Calculated properties

At the PBEsol on r²SCAN geometries level, Ta$_{i}$ diffusion in zirconium boride ZrB$_2$ in P6/mmm (remark: not checked against measurements; may not be converged with the cell's size) shows a solution energy at the highest saddle (against bulk Ta) of 14.93 eV.

At the RPBE on r²SCAN geometries level, Au$_{i}$ diffusion in titanium boride TiB$_2$ in P6/mmm (remark: not checked against measurements; may not be converged with the cell's size) shows a solution energy at the highest saddle (against bulk Au) of 13.76 eV.

At the optB86b-vdW on r²SCAN geometries level, Re$_{i}$ diffusion in tantalum nitride TaN in P$\bar{6}$2m (remark: not checked against measurements; may not be converged with the cell's size) shows a solution energy at the highest saddle (against bulk Re) of 11.40 eV.

According to DFT (r2SCAN), Rh$_{i}$ diffusion in tungsten silicide WSi$_2$ in I4/mmm (remark: not checked against measurements; may not be converged with the cell's size) has a solution energy at the highest saddle (against bulk Rh) of 7.41 eV.